First-principles data

Task: estimate the DFT (r2SCAN) result for the 151Eu Mössbauer parameters of pyrochlore Eu₂Sn₂O₇.
Answer: Eu Mössbauer isomer shift with respect to EuF₃ 0.7 mm/s

Task: estimate the DFT (r2SCAN) result for the 151Eu Mössbauer parameters of LaEuAu₂ (space group P2₁/m).
Answer: Eu Mössbauer isomer shift with respect to EuF₃ -6.6 mm/s, Eu quadrupole interaction eQV_zz 9.38 mm/s, electric field gradient Vzz at Eu 7.46 ×10²¹ V/m² and europium electric field gradient (EFG) asymmetry parameter 0.75

Q: What does r²SCAN+rVV10 give for the 151Eu Mössbauer spectrum of C26H20Eu2N4O18 (space group P-1)?
A: The Eu Mössbauer isomer shift with respect to EuF₃ is 0.5 mm/s.

Task: estimate the r²SCAN+rVV10 result for the 151Eu Mössbauer parameters of C₁₅H₁₃Cl₃EuN₃O (space group P1̄).
Answer: Eu Mössbauer isomer shift with respect to EuF₃ 0.5 mm/s

Task: estimate the DFT (r2SCAN) result for the 151Eu Mössbauer spectrum of EuScAs (space group I4/mmm).
Answer: Eu Mössbauer isomer shift with respect to EuF₃ -8.9 mm/s, Eu quadrupole interaction eQV_zz -2.73 mm/s, electric field gradient Vzz at Eu -2.17 ×10²¹ V/m² and europium electric field gradient (EFG) asymmetry parameter 0.00

Q: What does DFT (r2SCAN) give for the 151Eu Mössbauer parameters of CeEu₃O₆ (space group R3̄)?
A: The Eu Mössbauer isomer shift with respect to EuF₃ is -2.6 mm/s.

Task: estimate the DFT (r2SCAN) result for the 151Eu Mössbauer parameters of EuPdIn (space group Pnma).
Answer: Eu Mössbauer isomer shift with respect to EuF₃ -6.8 mm/s, Eu quadrupole interaction eQV_zz 8.20 mm/s, electric field gradient Vzz at Eu 6.52 ×10²¹ V/m² and europium electric field gradient (EFG) asymmetry parameter 0.18

Task: estimate the r²SCAN+rVV10 result for the 151Eu Mössbauer parameters of EuMg₂Bi₂ (space group P3̄m1).
Answer: Eu Mössbauer isomer shift with respect to EuF₃ -12.4 mm/s, Eu quadrupole interaction eQV_zz -0.68 mm/s, electric field gradient Vzz at Eu -0.54 ×10²¹ V/m² and europium electric field gradient (EFG) asymmetry parameter 0.00

Q: What does r²SCAN+rVV10 give for the 151Eu Mössbauer parameters of LiEuSb (space group Pnma)?
A: The Eu Mössbauer isomer shift with respect to EuF₃ is -10.6 mm/s, the Eu quadrupole interaction eQV_zz is 4.58 mm/s, the electric field gradient Vzz at Eu is 3.64 ×10²¹ V/m² and the europium electric field gradient (EFG) asymmetry parameter is 0.45.

Task: estimate the DFT (r2SCAN) result for the 151Eu Mössbauer parameters of EuHf(AsO₄)₂ (space group C2).
Answer: Eu Mössbauer isomer shift with respect to EuF₃ -14.6 mm/s, Eu quadrupole interaction eQV_zz -14.87 mm/s, electric field gradient Vzz at Eu -11.8 ×10²¹ V/m² and europium electric field gradient (EFG) asymmetry parameter 0.77

Q: What does DFT (r2SCAN) give for the 151Eu Mössbauer spectrum of EuSnTeO6 (space group P312)?
A: The Eu Mössbauer isomer shift with respect to EuF₃ is -10.6 mm/s, the Eu quadrupole interaction eQV_zz is -7.02 mm/s, the electric field gradient Vzz at Eu is -5.58 ×10²¹ V/m² and the europium electric field gradient (EFG) asymmetry parameter is 0.08.

Q: What does DFT (r2SCAN) give for the 151Eu Mössbauer parameters of EuCoGe₃ (space group I4mm)?
A: The Eu Mössbauer isomer shift with respect to EuF₃ is -8.7 mm/s, the Eu quadrupole interaction eQV_zz is 2.52 mm/s, the electric field gradient Vzz at Eu is 2.01 ×10²¹ V/m² and the europium electric field gradient (EFG) asymmetry parameter is 0.09.

Task: estimate the DFT (r2SCAN) result for the 151Eu Mössbauer spectrum of Eu(SO4)Cl (space group P21/c).
Answer: Eu Mössbauer isomer shift with respect to EuF₃ -1.4 mm/s

Task: estimate the DFT (r2SCAN) result for the 151Eu Mössbauer parameters of Eu(HF₂)₂ (space group Fddd).
Answer: Eu Mössbauer isomer shift with respect to EuF₃ -15.6 mm/s, Eu quadrupole interaction eQV_zz 4.95 mm/s, electric field gradient Vzz at Eu 3.94 ×10²¹ V/m² and europium electric field gradient (EFG) asymmetry parameter 0.07

Q: What does r²SCAN+rVV10 give for the 151Eu Mössbauer parameters of Ba₂EuCl₇ (space group P2₁/c)?
A: The Eu Mössbauer isomer shift with respect to EuF₃ is -0.6 mm/s.

Q: What does DFT (r2SCAN) give for the 151Eu Mössbauer parameters of EuPt₂H₆ (space group P4/mmm)?
A: The Eu Mössbauer isomer shift with respect to EuF₃ is -9.5 mm/s, the Eu quadrupole interaction eQV_zz is -3.74 mm/s, the electric field gradient Vzz at Eu is -2.98 ×10²¹ V/m² and the europium electric field gradient (EFG) asymmetry parameter is 0.00.